First-principles data

With DFT (r2SCAN), we obtain for an O atom (bonded to 2 In and 2 Zn; 3.87 Å from the defect) at interstitial H (charge +1; as a hydroxyl; nearest metals Ga at 2.3 Å, Zn at 2.5 Å, Zn at 2.7 Å, In at 2.8 Å and In at 3.5 Å) in a-InGaZnO4 obtained at a quenching rate of 270 K ps⁻¹ (remark: not checked against measurements; a learned potential made the glass; includes a lasting rearrangement of the glass; without the cell's charged background, about 0.2 eV higher per unit of positive charge; with the core hole its sign may differ) an O 1s XPS binding energy shift (initial-state approximation) referenced to the mean of all O sites in the defect-free film of -0.09 eV and a defect-induced initial-state shift in the O 1s binding energy of the same atom of 0.15 eV.